At the r2SCAN level, Te substituting for Sb neighboring Be substituting for Ga (TeSb–BeGa) in zincblende gallium antimonide (C3v-symmetric defect, net charge 0) shows a mean bond length d_Be–Sb from the defect Be to its 3 nearest Sb atoms (64-atom host supercell, 1×1×1 k-mesh) of 2.482 Å and a total spin moment m_spin of 0 μB.